Computed values

DFT-HSE06 run on ordered Rb0.5K0.5NaS [P4mm] finished: computed band gap = 3.50 eV
DFT-r2SCAN run on Zr6CuGa2 [P-62m] finished: electron occupation of the 4d subshell per zirconium atom = 3.0, Zr 4d-band center vs. E_F (occupied states) = -1.38 eV, electron occupation of the 3d subshell per copper atom = 9.5, Cu 3d-band center vs. E_F (occupied states) = -3.91 eV, electron occupation of the 4s subshell per gallium atom = 1.2, Ga 4s-band center vs. E_F (occupied states) = -6.38 eV